Compound; System; Theory; Remark; Result
slab of Si(111) whose top-layer atoms are each capped with one H; etch step (*Si)3Si• + COF2(g) → (*Si)3SiF + COF(g) (the dangling bond taking F from COF2), lateral cell size: 1.15 nm²; r²SCAN+rVV10; its k-points omit Γ, so the gap may be too wide; "HOMO level of the slab before the etch step (E_vac = 0) -5.06 eV; vacuum-aligned LUMO level of the starting slab -3.95 eV; highest occupied energy level of the slab relative to vacuum after the reaction step and removal of any gaseous product -5.25 eV"
α-cristobalite SiO2(101) at a single-silanol coverage of 4.9 groups/nm²; "etch step (*O)2SnF2 + HF(g) + H2O(g) → (*O)SnF3···*OH + H2O(g) (HF adding across the Sn-O back bond, with H2O as the proton's relay; once the site has reacted with 1 HF; Sn in place of the reacting Si atom; the site also has a dative bond to *OH), lateral cell size: 1.63 nm²"; r²SCAN+rVV10; -; "HOMO level of the slab before the etch step (E_vac = 0) -8.36 eV; vacuum-aligned LUMO level of the starting slab -3.53 eV; highest occupied energy level of the slab relative to vacuum after the reaction step and removal of any gaseous product -8.43 eV; position of the slab's lowest empty electronic level after the step and loss of any gaseous product (vacuum level set to zero) -2.98 eV"